Task: estimate the r²SCAN result for KAcTiO4 (P4/nmm).
Answer: hole eff. mass (ab plane) 5.3 m₀

Q: What does r2SCAN+rVV10 shifted to the HSE06 gap give for Na3TaSeS3 (R3m)?
A: The long-wavelength refractive index is 1.72, the ε_∞ is 2.96, the refractive index at a wavelength of 589 nm is 1.79, the birefringence in the long-wavelength limit is 0.033, the birefringence (λ = 589 nm) is 0.046 and the Abbe number V_d is 14.